Simulation summary

Within PBEsol energies in the five-frequency model, a dilute solid solution of antimony in copper held at 360 °C and −1.5 GPa (remark: positive pressure is hydrostatic tension) is found to have a Q (impurity diffusion) of 1.80 eV.